{"compound": "Cd₅SeTe₄ (100) surface", "space_group": "Imm2, no. 44", "system": "d_slab = 9.1 Å", "method": "PET-OMat-S (machine-learned potential)", "surface energy per unit area [J m-2]": 0.2}
{"compound": "CdSnZnO3", "space_group": "P21/m", "system": "(010) surface, 6.6 Å film", "method": "GGA-PBEsol", "surface energy per unit area [J m-2]": 0.6}
{"compound": "strontium tungstate (SrWO₄)", "space_group": "P2/c, no. 13", "system": "(010)-oriented surface, d_slab = 5.8 Å", "method": "HSE06 hybrid DFT", "remark": "doubtful: it includes the strain energy of another functional's geometry", "surface energy per unit area [J m-2]": 0.3}
{"compound": "In3AsS3", "space_group": "Cm", "system": "(010) surface, 8.1 Å film", "method": "DFT-LDA", "remark": "doubtful: it includes the strain energy of another functional's geometry", "surface energy per unit area [J m-2]": 0.4}
{"compound": "MgS₂ (112̄0) surface", "space_group": "R3̄m, no. 166", "system": "d_slab = 3.9 Å", "method": "r2SCAN meta-GGA", "surface energy per unit area [J m-2]": 0.5}
{"compound": "CaY₃Zr₂N₆ (100) surface", "space_group": "C2/m, no. 12", "system": "d_slab = 14.2 Å", "method": "HSE06 hybrid DFT", "remark": "doubtful: it includes the strain energy of another functional's geometry", "surface energy per unit area [J m-2]": 1.3}
{"compound": "tripotassium vanadate (K₃VO₄)", "space_group": "I4̄2m, no. 121", "system": "(100)-oriented surface, d_slab = 13.9 Å", "method": "r2SCAN meta-GGA", "surface energy per unit area [J m-2]": 0.4}
{"compound": "TaNbN2", "space_group": "P-62m", "system": "(10-10) surface, 14.6 Å film", "method": "r2SCAN meta-GGA", "surface energy per unit area [J m-2]": 3.3}
{"compound": "rock-salt plutonium monotelluride (110) surface", "system": "d_slab = 6.5 Å", "method": "mBEEF", "remark": "doubtful: it includes the strain energy of another functional's geometry", "surface energy per unit area [J m-2]": 0.8}
{"compound": "CuAl₈ (100) surface", "space_group": "I4/mmm, no. 139", "system": "d_slab = 8.4 Å", "method": "HSE06 hybrid DFT", "remark": "doubtful: it includes the strain energy of another functional's geometry", "surface energy per unit area [J m-2]": 1.1}
{"compound": "CoRuP₂ (001) surface", "space_group": "P2₁/m, no. 11", "system": "d_slab = 17.3 Å", "method": "r2SCAN meta-GGA", "surface energy per unit area [J m-2]": 1.7}
{"compound": "Ba2Au6Ge3", "space_group": "P-62m", "system": "(10-10) surface, 6.8 Å film", "method": "GGA-PBEsol", "surface energy per unit area [J m-2]": 0.8}
{"compound": "Na₅InO₄ (100) surface", "space_group": "Pmmn, no. 59", "system": "d_slab = 11.0 Å", "method": "HSE06 hybrid DFT", "surface energy per unit area [J m-2]": 0.8}
{"compound": "dizirconium silicide (Zr₂Si)", "space_group": "I4/mmm, no. 139", "system": "(100)-oriented surface, d_slab = 7.7 Å", "method": "r2SCAN+rVV10", "surface energy per unit area [J m-2]": 2.1}
{"compound": "Y₂Pt₆P (0001) surface", "space_group": "R3̄m, no. 166", "system": "d_slab = 11.3 Å", "method": "PET-OMAD-S (machine-learned potential)", "surface energy per unit area [J m-2]": 1.1}
{"compound": "Fe₂Co₂Al (0001) surface", "space_group": "R3̄m, no. 166", "system": "d_slab = 12.3 Å", "method": "EAM (force field)", "surface energy per unit area [J m-2]": 2.1}
{"compound": "ScIrGa (001) surface", "space_group": "Pnma, no. 62", "system": "d_slab = 11.2 Å", "method": "GGA-PBEsol", "surface energy per unit area [J m-2]": 2.1}
{"compound": "Pd₂B (110) surface", "space_group": "Pnnm, no. 58", "system": "d_slab = 10.4 Å", "method": "r2SCAN+SOC", "remark": "doubtful: it includes the strain energy of another functional's geometry", "surface energy per unit area [J m-2]": 1.4}
{"compound": "Ba2MgF6", "space_group": "I4/mmm", "system": "(100) surface, 8.0 Å film", "method": "WC", "remark": "doubtful: it includes the strain energy of another functional's geometry", "surface energy per unit area [J m-2]": 0.5}
{"compound": "Hf₃Zr₃GaBi₂ (101̄0) surface", "space_group": "P6̄2m, no. 189", "system": "d_slab = 13.2 Å", "method": "PET-MAD-S 1.6 (machine-learned potential)", "surface energy per unit area [J m-2]": 1.4}
{"compound": "Ag₂Zn₃Ga₂ (100) surface", "space_group": "C2/m, no. 12", "system": "d_slab = 17.3 Å", "method": "HSE06 hybrid DFT", "remark": "doubtful: it includes the strain energy of another functional's geometry", "surface energy per unit area [J m-2]": 0.9}
{"compound": "Tl₅BiSe₄ (010) surface", "space_group": "C2/m, no. 12", "system": "d_slab = 6.4 Å", "method": "r2SCAN meta-GGA", "remark": "doubtful: it includes the strain energy of another functional's geometry", "surface energy per unit area [J m-2]": 0.4}
{"compound": "silver aluminum oxide (AgAlO₂)", "space_group": "I4̄2d, no. 122", "system": "(110)-oriented surface, d_slab = 10.5 Å", "method": "GGA-PBEsol", "surface energy per unit area [J m-2]": 1.4}
{"compound": "WPt12", "space_group": "Im-3", "system": "(001) surface, 7.4 Å film", "method": "EAM (force field)", "surface energy per unit area [J m-2]": 2.4}